{"compound": "cubic Hf₄Ni₇Ge₆", "space_group": "Im3̄m", "system": "+0.8% uniaxial strain along [001]", "method": "MACE-MPA-0 (machine-learned potential)", "energy relative to the unstrained cell [meV/atom]": 0.607, "uniaxial stress, positive in tension [GPa]": 1.668}
{"compound": "HfTi4N5", "space_group": "R-3m", "system": "-1.5% uniaxial strain along [11-20]", "method": "SevenNet-l3i5 (machine-learned potential)", "energy relative to the unstrained cell [meV/atom]": 2.328, "uniaxial stress, positive in tension [GPa]": -4.988}
{"compound": "Hf3Nb3C5", "space_group": "Cm", "system": "-1% biaxial strain in the (100) plane", "method": "MACE-MPA-0 (machine-learned potential)", "energy relative to the unstrained cell [meV/atom]": 3.862, "mean in-plane stress, positive in tension [GPa]": -4.864}
{"compound": "β-quartz SiO₂", "system": "-3% biaxial strain in the (0001) plane", "method": "GGA-PBEsol", "remark": "doubtful", "energy relative to the unstrained cell [meV/atom]": 11.37}
{"compound": "orthorhombic LiCaN", "space_group": "Pnma", "system": "-2% biaxial strain in the (001) plane", "method": "GGA-PBEsol", "energy relative to the unstrained cell [meV/atom]": 5.581, "mean in-plane stress, positive in tension [GPa]": -3.038}
{"compound": "In2PAs", "space_group": "R3m", "system": "-2.4% biaxial strain in the (11-20) plane", "method": "GGA-PBE", "energy relative to the unstrained cell [meV/atom]": 11.02, "mean in-plane stress, positive in tension [GPa]": -2.666}
{"compound": "In2GaAlSbAs3", "space_group": "Pmm2", "system": "-1% uniaxial strain along [010]", "method": "GGA-PBEsol", "energy relative to the unstrained cell [meV/atom]": 0.766, "uniaxial stress, positive in tension [GPa]": -0.825}
{"compound": "orthorhombic RuIr₂NbO₈", "space_group": "Cmm2", "system": "+0.5% biaxial strain in the (001) plane", "method": "SevenNet-l3i5 (machine-learned potential)", "energy relative to the unstrained cell [meV/atom]": 0.420, "mean in-plane stress, positive in tension [GPa]": 1.175}